Formula	System	Theory	Remark	Result
adsorbed BOC(CF3)(CHC(CF3)(O)) on Ir(211)	-	rev-vdW-DF2	-	longest C-F bond length within the adsorbate 1.36 Å
the gas-phase dissociative ionization e⁻ + AuCl(CNMe) → Au(CNMe)⁺ + Cl + 2 e⁻	CNMe: methyl isocyanide	B2GP-PLYP-D3(BJ)//ωB97X-D3(BJ)	not checked against measurements	thermochemical threshold energy at 0 K 11.10 eV